Calculations on PtRhZr6 [R-3] with r²SCAN yield a volume per atom of 20 Å^3/atom.

With r²SCAN, we obtain for HgNaFr2F6 [Fm-3m] a DOS at the Fermi level (SOC included) of 0.68 per eV per atom.

Calculations on Cu3Ca2 [Immm] with r²SCAN yield a shortest Cu–Cu distance of 2.50 angstrom and a nearest-neighbour bond length d(Ca–Cu) of 3.05 angstrom.

With r²SCAN + spin-orbit coupling, we obtain for AgAuCl6 [C2/m] a spin splitting ΔE_VB of 0.00 meV, a valence-band spin-splitting coefficient α of 0.00 eV Å, a spin splitting of the conduction band of 0.00 meV and a spin-splitting parameter α of the conduction band of 0.00 eV Å.